{"formula": "NaHg", "sg": "Pmma", "case": "wavelength: 800, thickness: 10", "xc": "GGA-PBEsol", "polarised reflectance contrast ΔR at 800 nm [points]": 38}